Simulation summary

Compound; Space group; Case; Theory; Result
MoSi3C4; P1; -; SCAN+rVV10; density of states within about 0.4 eV of the Fermi energy 0.296 states/eV per atom
Sc17TiC12; C2; -; hybrid DFT (HSE06); density of states within about 0.4 eV of the Fermi energy 0.527 states/eV per atom
tetragonal Al2Ni2RhIrTi2; P-4m2; neutral Ti antisite on the Al site (TiAl), 32-atom cell; hybrid DFT (HSE06); density of states within about 0.4 eV of the Fermi energy 0.549 states/eV per atom
tetragonal Sn3GaMg4Ba2; P-4m2; -; r2SCAN+SOC; density of states within about 0.4 eV of the Fermi energy 0.333 states/eV per atom
orthorhombic MoTi; Pmmn; neutral Mo vacancy (VMo) (8-fold site), 32-atom cell; DFT (r2SCAN); density of states within about 0.4 eV of the Fermi energy 0.957 states/eV per atom
Au2AgIn2Sn; P-4m2; Li substituting for Au, 1 in 8; DFT (PBEsol); density of states within about 0.4 eV of the Fermi energy 0.351 states/eV per atom
hexagonal In3PdIrTi3; P-6; Mo-for-Ti substitution (MoTi), 1 in 9; vdW-DF2; density of states within about 0.4 eV of the Fermi energy 0.738 states/eV per atom
orthorhombic Sn3Si7; Imm2; -; HISS; density of states within about 0.4 eV of the Fermi energy 0.045 states/eV per atom
rhombohedral ZrHf2C2; R-3m; B-for-C substitution (BC), 1 in 14; DFT (PBEsol); density of states within about 0.4 eV of the Fermi energy 0.490 states/eV per atom
tetragonal Al2InSc5; I4/mcm; neutral Sc vacancy (VSc) (12-fold site), 32-atom cell; DFT (r2SCAN); density of states within about 0.4 eV of the Fermi energy 0.970 states/eV per atom
Mg5Ga4Al4; P-1; neutral Ga vacancy, 26-atom cell; HSEsol; density of states within about 0.4 eV of the Fermi energy 0.351 states/eV per atom
tetragonal ZnNiCoTi; I-4m2; -; HSE12; density of states within about 0.4 eV of the Fermi energy 0.264 states/eV per atom
tetragonal Al2CuNiRu2; P4mm; neutral Ni antisite on the Al site (NiAl) (8-fold site), 24-atom cell; HISS; density of states within about 0.4 eV of the Fermi energy 0.449 states/eV per atom
FeSi; Pm-3m; Ge substituting for Si, 1 in 16; DFT (r2SCAN); density of states within about 0.4 eV of the Fermi energy 0.437 states/eV per atom
monoclinic PdCaGe; P21/c; -; DFT (r2SCAN); density of states within about 0.4 eV of the Fermi energy 0.371 states/eV per atom
tetragonal TaSiC2; P-4m2; neutral Si vacancy (VSi), 32-atom cell; hybrid DFT (HSE06); density of states within about 0.4 eV of the Fermi energy 0.244 states/eV per atom
trigonal BiPtBaO6; P312; neutral native Bi interstitial (Bi_i), 27-atom cell; DFT (PBEsol); density of states within about 0.4 eV of the Fermi energy 0.018 states/eV per atom
hexagonal WZrN2; P-6m2; neutral W antisite on the Zr site (WZr), 32-atom cell; r2SCAN+SOC; density of states within about 0.4 eV of the Fermi energy 0.384 states/eV per atom
tetragonal Pt3RuY4; P4/mmm; neutral Pt vacancy (VPt) (site 1 of 2), 32-atom cell; DFT (PBEsol); density of states within about 0.4 eV of the Fermi energy 0.484 states/eV per atom
Sc2Cu2Al2InSn; Cmmm; -; hybrid DFT (HSE06); "density of states within about 0.4 eV of the Fermi energy 0.363 states/eV per atom; excess enthalpy over a mechanical mixture of Pmmm ScCuAlSn and Pmmm ScCuAlIn -5.434 meV atom⁻¹"
orthorhombic Mo5VTi2N4; Pmm2; -; DFT (PBEsol); density of states within about 0.4 eV of the Fermi energy 0.564 states/eV per atom
Zr2NbSb; P4/mmm; -; N12; density of states within about 0.4 eV of the Fermi energy 0.673 states/eV per atom
tetragonal Ir12Hf3Sc; P4/mmm; neutral Ir vacancy (VIr) (site 4 of 5), 32-atom cell; rev-vdW-DF2; density of states within about 0.4 eV of the Fermi energy 0.833 states/eV per atom
C15 NbCo2; Fd-3m; Mo substituting for Nb, 1 in 8; DFT (r2SCAN); density of states within about 0.4 eV of the Fermi energy 1.461 states/eV per atom
Ti2MoAlC2; P63mc; neutral Al-on-Ti antisite (3-fold site), 48-atom cell; DFT (PBEsol); density of states within about 0.4 eV of the Fermi energy 0.342 states/eV per atom
CuGa4; P3121; -; hybrid DFT (HSE06); density of states within about 0.4 eV of the Fermi energy 0.292 states/eV per atom
rhombohedral SnZn3Y4; R-3m; Cd-for-Sn substitution (CdSn), 14.3% Cd; hybrid DFT (HSE06); density of states within about 0.4 eV of the Fermi energy 0.534 states/eV per atom
hexagonal Hf5Si3; P63/mcm; Ru-for-Si substitution (RuSi), 1 in 12; optB86b-vdW; density of states within about 0.4 eV of the Fermi energy 0.602 states/eV per atom
hexagonal Co6MgSbAs3; P-6m2; neutral Mg antisite on the Co site (MgCo) (4-fold site), 33-atom cell; DFT (PBEsol); "density of states within about 0.4 eV of the Fermi energy 0.710 states/eV per atom; net magnetic moment of the simulation cell (spin only) 0.001 μ_B; maximum local spin moment 0.000 μ_B"
gamma-Nb5Si3; -; W-for-Si substitution (WSi), 5.56% W; HISS; density of states within about 0.4 eV of the Fermi energy 0.386 states/eV per atom
monoclinic Zr5S8; C2/m; -; WC; density of states within about 0.4 eV of the Fermi energy 0.437 states/eV per atom
AgZnBi; C2/m; neutral Zn-on-Bi antisite, 24-atom cell; DFT (r2SCAN); density of states within about 0.4 eV of the Fermi energy 0.265 states/eV per atom